Simulation summary

formula; case; functional; remark; O 1s core-level binding energy (CLBE, from the surface's pre-adsorption vacuum level, aligned to one measured peak) [eV]; ΔBE(O 1s) vs. the substrate peak [eV]
amorphous HfO2 with 6.7 OH groups/nm²; "surface O atom (bonded to 3 Hf, and to S of the adsorbate; 2.5 Å below the adsorbate-free surface's top heavy atom) beside intact adsorbed SO2, at a coverage of 0.84/nm²"; HSE06 ΔSCF on r2SCAN+rVV10 geometries; "its lab check passed, but had no case like this; one small patch, and a learned potential made the glass"; 535.83; 1.48